{"compound": "LaYV2O6", "space_group": "P-3m1, #164", "method": "DFT (PBEsol)", "total magnetic moment per atom [μB/atom]": 0.35}
{"compound": "LiAgTaNbO6", "space_group": "R3, #146", "system": "+1% axial strain in the [1-100] direction", "method": "DFT (PBEsol)", "length of lattice vector c [Å]": 13.84, "mass per unit volume [g/cm3]": 7.031, "average nearest-neighbor distance ⟨dNN⟩ [Å]": 1.977, "minimum first-shell distance around Li [Å]": 2.169, "distance from Li to its farthest first-shell neighbor [Å]": 2.269, "average lateral strain [%]": -0.290}